DFT results

isolated slab with 6 metal-atom layers built from bulk P21/c HfO2 in the (100) orientation, with 1 × (O replaced by NH) on each face per 27 Å² cell
functional: LDA on r2SCAN+rVV10 geometries
remark: not checked against measurements; sensitive to the arrangement of H
magnitude of the difference between its faces' vacuum levels: 0.00 eV

free-standing (112) slab of tetragonal (P42/nmc) Hf0.5Zr0.5O2 with 8 cation layers, indexed on a 3.6 × 3.6 × 5.2 Å cell, Hf and Zr in alternate planes, with 3 HCl taken up on each face per 37 Å² cell
functional: r2SCAN+rVV10
remark: not checked against measurements; it may have no barrier to the lower form; sensitive to the arrangement of H; only metastable
magnitude of the difference between its faces' vacuum levels: 0.02 eV

isolated slab with 5 metal-atom layers built from bulk P21/c ZrO2 in the (111) orientation, with 1 HF taken up on each face per 49 Å² cell
functional: r2SCAN+rVV10
remark: not checked against measurements; sensitive to the arrangement of H
magnitude of the difference between its faces' vacuum levels: 0.00 eV
change in ionisation energy from the bare film (from the bulk band edge, mean of both faces): 0.45 eV